Simulation summary

- triclinic La7Ni8InO16(O2)8 [P1]: r²SCAN+U E_form -1.77 eV per atom
- tetragonal TbFeSi [P4/nmm], compare: mixture: PBEsol against the same mixture PBEsol energy relative to the mixture of competing phases -90 meV atom⁻¹
- rhombohedral CsZr21Bi14N14 [R-3]: r2SCAN ρ_calc 7.49 g/cm^3, formation energy ΔE_cp relative to the most competing phases 72 meV atom⁻¹, cohesion energy 5.57 eV per atom, density of states at the Fermi energy 0.30 per eV per atom
- tetragonal PdSiTe2 [I-42d], (101)-oriented surface: r2SCAN (remark: perhaps lowered by a distortion) specific surface energy 0.14 J/m²